At the GGA-PBE level, rhombohedral Mn$_2$OSe (space group R$\bar{3}$m) shows a magnetic moment of 2.02 μB/atom.

According to HSE06@PBE, K4ZnP2 (space group R-3m) (+1% biaxial strain in the (0001) plane) has a calculated smallest direct gap of 1.720 eV.

At the r2SCAN meta-GGA level, WAl4 (space group Cm) (+1% uniaxial strain along [001], other dimensions held) (remark: doubtful) shows a density of states within about 0.4 eV of the Fermi level of 0.258 states/eV per atom.

According to GGA-PBE, cubic Nb-Cd compound NbCd$_3$ (space group Pm$\bar{3}$m) has a density of states within about 0.2 eV of the Fermi level of 0.448 states/eV per atom, a mean Fermi velocity of 4.593 10⁵ m/s, a shear modulus (Hill average) of 47.85 GPa, a Young's modulus (Hill average) of 122.9 GPa, an elastic constant C11 of 138.4 GPa and an elastic constant C12 of 73.32 GPa.

At the GGA-PBEsol level, an atomically thin sheet of Ta$_4$SeTe shows a work function of 3.85 eV.

At the r2SCAN meta-GGA level, Ag2ZnHgAs2S6 (space group P1) (on the lattice of Ag2CdHgAs2S6) shows an electron effective mass of 0.53 m_e.

At the GGA-PBE level, monoclinic aluminum tantalum oxide (AlTaO$_4$) (space group C2/m) (under uniaxial strain of -1.5% in the [010] direction) shows a hole mass (harmonic mean over directions) of 2.829 m_e, an energy relative to the unstrained cell of 2.533 meV/atom and a uniaxial stress, positive in tension of -4.277 GPa.

At the PET-MAD-S 1.6 (machine-learned potential) level, ZrSi2C3 (space group P3m1) (remark: without LO-TO splitting) shows a highest zone-center phonon of 882 cm-1.